We ran r²SCAN on the (010) surface of KNp(SO4)2 (P-1) (ending in O over O and K, from the bulk band edges) and found that its electron affinity is 2.64 eV.
We ran r²SCAN on the Pd3CuAl4 (01-12) surface (#146) (top layer Al, then PdAl and Cu) and found that its work function is 4.65 eV.
When the Sc6IrO12 (0001) surface (#148) (top layer 3 O, then 3 O and 3 Sc) is calculated with r²SCAN, the surface energy is 0.92 J/m².
When a nearest-neighbor C_O–Mg_In pair in bixbyite indium oxide is calculated with HSE (remark: C_O–Mg_In(+3) has rearranged away from the named sites), the metastable transition level above valence band (+4/+3) is 1.62 eV and the metastable transition level below conduction band (+4/+3) is 0.98 eV.
When the point defect Cr_Y in RbYS2 (#166) is calculated with r2SCAN+rVV10 with HSE06 band edges (remark: further charges may be stable), the unpaired electrons (charge +2) is 3, the unpaired electrons (charge 0) is 3 and the unpaired electrons (charge -1) is 4.
We ran r2SCAN with HSE06 band edges on the point defect O_Sb in TbPtSb (#216) (in the growth that favours it most) and found that its formation energy with Fermi level in mid gap is 3.98 eV.
When Pm on Ag's site in Ag3NbSe2S2 (Cmm2) (site 4c at 0.25 0.25 0.5, in the growth that favours it most) is calculated with r2SCAN+rVV10 with HSE06 band edges (remark: further charges may be stable), the formation energy with Fermi level at valence band top (charge +2) is 1.74 eV, the formation energy with Fermi level at valence band top (charge +1) is 2.28 eV and the formation energy with Fermi level at valence band top (charge 0) is 3.54 eV.
We ran HSE on the point defect O_i in PdSeO4 (palladium selenate) (#15) (remark: further charges may be stable) and found that its transition level above valence band (0/-1) is 0.96 eV and its transition level below conduction band (0/-1) is 2.35 eV.